{"formula": "InGaZnO4", "sg": "P2/m, monoclinic", "case": "V_Ga–Sn_Ga complex, with its cations ordered, net spin 2 μB at charge 0 and 1 μB at charge -1", "xc": "HSE06 + one-dimensional multiphonon theory", "remark": "one charge is never the lowest (negative U); the spin is unsure; the carrier changes its orbital on the way; from an extrapolated curve; such values missed their lab check badly, and real capture can be far faster", "direct multiphonon capture cross-section at 300 K (electron capture at charge 0) [cm²]": 2.8e-17, "direct multiphonon capture cross-section at 150 K (electron capture at charge 0) [cm²]": 1.1e-17, "direct multiphonon capture cross-section at 450 K (electron capture at charge 0) [cm²]": 5e-17, "direct multiphonon capture coefficient at 300 K (electron capture at charge 0) [cm³/s]": 6.6e-10, "activation energy of the capture cross-section near 300 K (electron capture at charge 0) [eV]": 0.04}
{"formula": "ZnSe", "case": "H_i center, net spin 1 μB at charge 0 and 0 μB at charge -1", "xc": "DD-r²SCAN + one-dimensional multiphonon theory with HSE06 coupling", "remark": "one charge is never the lowest (negative U); one vibration describes it poorly; from an extrapolated curve; other routes probably dominate; such values missed their lab check badly, and real capture can be far faster", "direct multiphonon capture cross-section at 300 K (hole capture at charge -1) [cm²]": 8.1e-17}
{"formula": "4H-SiC", "case": "V_C–B_C complex, on the quasi-cubic site of C and the quasi-cubic site of C, net spin 0 μB at charge +1 and 1 μB at charge 0", "xc": "r²SCAN + one-dimensional multiphonon theory with HSE06 coupling", "remark": "such values missed their lab check badly, and real capture can be far faster", "direct multiphonon capture cross-section at 300 K (hole capture at charge 0) [cm²]": 2.1e-18}
{"formula": "ordered Hf0.5Zr0.5O2", "sg": "Pc, monoclinic", "case": "C_O center, on the O site with 2 Hf + 2 Zr neighbours at a mean 2.19 Å, net spin 0 μB at charge +2 and 1 μB at charge +1, in a metastable form at charge +1", "xc": "HSE06 + one-dimensional multiphonon theory", "remark": "it has rearranged away from the named sites; one charge is never the lowest (negative U); from an extrapolated curve; near or past the s-wave limit, so it only shows fast capture; such values missed their lab check badly, and real capture can be far faster", "direct multiphonon capture cross-section at 300 K (electron capture at charge +2) [cm²]": 2.2e-13, "direct multiphonon capture cross-section at 150 K (electron capture at charge +2) [cm²]": 4e-13, "direct multiphonon capture cross-section at 450 K (electron capture at charge +2) [cm²]": 1.5e-13, "direct multiphonon capture coefficient at 300 K (electron capture at charge +2) [cm³/s]": 1.9e-06, "activation energy of the capture cross-section near 300 K (electron capture at charge +2) [eV]": -0.02}
{"formula": "monoclinic ZrO2", "sg": "P21/c", "case": "Ir on Zr's site, net spin 3 μB at charge +2 and 2 μB at charge +1", "xc": "HSE06 + one-dimensional multiphonon theory", "remark": "the spin is unsure; the carrier changes its orbital on the way; the host also self-traps holes; such values missed their lab check badly, and real capture can be far faster", "direct multiphonon capture cross-section at 300 K (hole capture at charge +1) [cm²]": 1.6e-19, "direct multiphonon capture cross-section at 150 K (hole capture at charge +1) [cm²]": 2.2e-20, "direct multiphonon capture cross-section at 450 K (hole capture at charge +1) [cm²]": 4.3e-19, "direct multiphonon capture coefficient at 300 K (hole capture at charge +1) [cm³/s]": 1e-12, "activation energy of the capture cross-section near 300 K (hole capture at charge +1) [eV]": 0.07}
{"formula": "antiferrodistortive SrTiO3", "case": "Hg_Ti center, net spin 0 μB at charge +2 and 1 μB at charge +1", "xc": "DD-r²SCAN + one-dimensional multiphonon theory with HSE06 coupling", "remark": "one charge is never the lowest (negative U); depends on the cell's size; may include a distortion of the host itself; other routes probably dominate; such values missed their lab check badly, and real capture can be far faster", "direct multiphonon capture cross-section at 300 K (hole capture at charge +1) [cm²]": 7.1e-18}
{"formula": "ZnO", "case": "Co_Zn center, net spin 4 μB at charge +1 and 3 μB at charge 0", "xc": "DD-r²SCAN + one-dimensional multiphonon theory with HSE06 coupling", "remark": "other routes probably dominate; depends on where the coupling is taken; such values missed their lab check badly, and real capture can be far faster", "direct multiphonon capture cross-section at 300 K (electron capture at charge +1) [cm²]": 1.3e-19}
{"formula": "A-La2O3", "case": "Co_La center, net spin 4 μB at charge 0 and 3 μB at charge -1", "xc": "r²SCAN + one-dimensional multiphonon theory with HSE06 coupling", "remark": "depends on where the coupling is taken; such values missed their lab check badly, and real capture can be far faster", "direct multiphonon capture cross-section at 300 K (electron capture at charge 0) [cm²]": 5.4e-20}
{"formula": "zircon-type ZrSiO4", "case": "Al_Si center, net spin 1 μB at charge 0 and 0 μB at charge -1", "xc": "r²SCAN + one-dimensional multiphonon theory with HSE06 coupling", "remark": "the same atoms are lower as another defect; from an extrapolated curve; near or past the s-wave limit, so it only shows fast capture; such values missed their lab check badly, and real capture can be far faster", "direct multiphonon capture cross-section at 300 K (hole capture at charge -1) [cm²]": 9.9e-14}
{"formula": "monoclinic Ga2O3", "case": "Os_Ga center, on the Ga site with 6 O neighbours at a mean 2.00 Å, net spin 2 μB at charge +1 and 1 μB at charge 0", "xc": "DD-r²SCAN + one-dimensional multiphonon theory with HSE06 coupling", "remark": "other routes probably dominate; such values missed their lab check badly, and real capture can be far faster", "direct multiphonon capture cross-section at 300 K (electron capture at charge +1) [cm²]": 1.9e-19}
{"formula": "bixbyite In2O3", "case": "Au_In center, on the In site with 6 O neighbours at a mean 2.19 Å, net spin 1 μB at charge +1 and 0 μB at charge 0, in a metastable form at charge +1", "xc": "HSE06 + one-dimensional multiphonon theory", "remark": "one charge is never the lowest (negative U); other routes probably dominate; such values missed their lab check badly, and real capture can be far faster", "direct multiphonon capture cross-section at 300 K (electron capture at charge +1) [cm²]": 4.8e-15, "direct multiphonon capture cross-section at 150 K (electron capture at charge +1) [cm²]": 6.6e-15, "direct multiphonon capture cross-section at 450 K (electron capture at charge +1) [cm²]": 3.9e-15, "direct multiphonon capture coefficient at 300 K (electron capture at charge +1) [cm³/s]": 1.2e-07, "activation energy of the capture cross-section near 300 K (electron capture at charge +1) [eV]": -0.01}
{"formula": "rutile (TiO2)", "case": "Ni_Ti center, net spin 0 μB at charge 0 and 1 μB at charge -1", "xc": "DD-r²SCAN + one-dimensional multiphonon theory with HSE06 coupling", "remark": "the same atoms are lower as another defect; the spin is unsure; a lower electronic state was found; depends on the cell's size; from an extrapolated curve; such values missed their lab check badly, and real capture can be far faster", "direct multiphonon capture cross-section at 300 K (electron capture at charge 0) [cm²]": 5.4e-24}
{"formula": "alpha-Al2O3", "sg": "R-3c", "case": "La on Al's site, net spin 2 μB at charge +2 and 1 μB at charge +1", "xc": "HISS + one-dimensional multiphonon theory with HSE06 coupling", "remark": "the carrier changes its orbital on the way; from an extrapolated curve; such values missed their lab check badly, and real capture can be far faster", "direct multiphonon capture cross-section at 300 K (hole capture at charge +1) [cm²]": 2.9e-19}
{"formula": "cubic Y2O3", "sg": "Ia-3", "case": "F on O's site, net spin 1 μB at charge 0 and 0 μB at charge -1, in a metastable form at charge 0", "xc": "DD-r²SCAN + one-dimensional multiphonon theory with HSE06 coupling", "remark": "it has rearranged away from the named sites; such values missed their lab check badly, and real capture can be far faster", "direct multiphonon capture cross-section at 300 K (electron capture at charge 0) [cm²]": 9.6e-15}
{"formula": "alpha-quartz SiO2", "case": "Li_i–Zr_Si complex, net spin 1 μB at charge 0 and 0 μB at charge -1", "xc": "DD-r²SCAN + one-dimensional multiphonon theory with HSE06 coupling", "remark": "a lower electronic state was found; one vibration describes it poorly; such values missed their lab check badly, and real capture can be far faster", "direct multiphonon capture cross-section at 300 K (electron capture at charge 0) [cm²]": 9.7e-16}
{"formula": "AlN", "case": "W_Al center, net spin 1 μB at charge +2 and 2 μB at charge +1", "xc": "r²SCAN + one-dimensional multiphonon theory with HSE06 coupling", "remark": "from an extrapolated curve; other routes probably dominate; such values missed their lab check badly, and real capture can be far faster", "direct multiphonon capture cross-section at 300 K (hole capture at charge +1) [cm²]": 3.8e-24}
{"formula": "zinc-blende InP", "sg": "F-43m", "case": "In on P's site, net spin 2 μB at charge +2 and 3 μB at charge +1", "xc": "HSE06 + one-dimensional multiphonon theory", "remark": "the spin is unsure; such values missed their lab check badly, and real capture can be far faster", "direct multiphonon capture cross-section at 300 K (hole capture at charge +1) [cm²]": 4.6e-15, "direct multiphonon capture cross-section at 150 K (hole capture at charge +1) [cm²]": 3e-15, "direct multiphonon capture cross-section at 450 K (hole capture at charge +1) [cm²]": 5.1e-15, "direct multiphonon capture coefficient at 300 K (hole capture at charge +1) [cm³/s]": 6.5e-08, "activation energy of the capture cross-section near 300 K (hole capture at charge +1) [eV]": 0.01}
{"formula": "rutile SnO2", "sg": "P42/mnm", "case": "Ir on Sn's site, net spin 2 μB at charge +1 and 1 μB at charge 0", "xc": "r²SCAN + one-dimensional multiphonon theory with HSE06 coupling", "remark": "other routes probably dominate; depends on where the coupling is taken; such values missed their lab check badly, and real capture can be far faster", "direct multiphonon capture cross-section at 300 K (hole capture at charge 0) [cm²]": 7.4e-20}
{"formula": "GaP", "case": "Ga_P center, net spin 2 μB at charge 0 and 1 μB at charge -1", "xc": "DD-r²SCAN + one-dimensional multiphonon theory with HSE06 coupling", "remark": "the spin is unsure; the carrier changes its orbital on the way; from an extrapolated curve; other routes probably dominate; such values missed their lab check badly, and real capture can be far faster", "direct multiphonon capture cross-section at 300 K (hole capture at charge -1) [cm²]": 4.7e-19}
{"formula": "monoclinic HfO2", "sg": "P21/c", "case": "N on O's site next to a vacancy of O, on the O site with 3 Hf neighbours at a mean 2.08 Å and the O site with 3 Hf neighbours at a mean 2.08 Å, net spin 1 μB at charge +2 and 0 μB at charge +1, in a metastable form at charge +1", "xc": "DD-r²SCAN + one-dimensional multiphonon theory with HSE06 coupling", "remark": "one charge is never the lowest (negative U); the host also self-traps holes; from an extrapolated curve; such values missed their lab check badly, and real capture can be far faster", "direct multiphonon capture cross-section at 300 K (hole capture at charge +1) [cm²]": 1.9e-20}
{"formula": "diamond cubic Si", "sg": "Fd-3m", "case": "Al on Si's site next to Ga on Si's site, net spin 1 μB at charge -1 and 0 μB at charge -2", "xc": "r²SCAN + one-dimensional multiphonon theory with HSE06 coupling", "remark": "the pair isn't bound at some charges; such values missed their lab check badly, and real capture can be far faster", "direct multiphonon capture cross-section at 300 K (electron capture at charge -1) [cm²]": 1.6e-18}
{"formula": "zinc-blende SiGe", "sg": "F-43m", "case": "vacancy of Ge next to interstitial H, an ordered alloy, net spin 1 μB at charge 0 and 0 μB at charge -1", "xc": "r²SCAN + one-dimensional multiphonon theory with HSE06 coupling", "remark": "the same atoms are lower as another defect; the spin is unsure; a lower electronic state was found; the carrier changes its orbital on the way; from an extrapolated curve; other routes probably dominate; near or past the s-wave limit, so it only shows fast capture; such values missed their lab check badly, and real capture can be far faster", "direct multiphonon capture cross-section at 300 K (hole capture at charge -1) [cm²]": 5.9e-13}
{"formula": "MgO", "case": "Zn_Mg center, net spin 1 μB at charge +1 and 0 μB at charge 0", "xc": "r²SCAN + one-dimensional multiphonon theory with HSE06 coupling", "remark": "one charge would lose its carrier to a band; from an extrapolated curve; such values missed their lab check badly, and real capture can be far faster", "direct multiphonon capture cross-section at 300 K (hole capture at charge 0) [cm²]": 1.3e-20}
{"formula": "wurtzite GaN", "sg": "P63mc", "case": "B on Ga's site next to Ca on Ga's site, net spin 1 μB at charge 0 and 0 μB at charge -1", "xc": "DD-r²SCAN + one-dimensional multiphonon theory with HSE06 coupling", "remark": "such values missed their lab check badly, and real capture can be far faster", "direct multiphonon capture cross-section at 300 K (electron capture at charge 0) [cm²]": 2.1e-23}